{"formula": "AlTi2N3", "sg": "P-3m1, No. 164", "xc": "DFT (r2SCAN)", "net moment [μB/atom]": 0.0}
{"formula": "tribasic barium phosphate", "sg": "R-3m, No. 166", "xc": "r²SCAN+rVV10", "computed band gap [eV]": 6.0}
{"formula": "TlIn3Al4Se8", "sg": "P-1, No. 2", "xc": "r²SCAN+rVV10", "shear modulus [GPa]": 24, "Young's modulus [GPa]": 58}
{"formula": "Bi3NbO5", "sg": "P-1, No. 2", "xc": "r²SCAN+rVV10", "density [g/cm³]": 8.25, "energy above competing phases [meV/atom]": 67, "cohesive energy [eV/atom]": 4.94, "states at Fermi level [per eV per atom]": 0.09}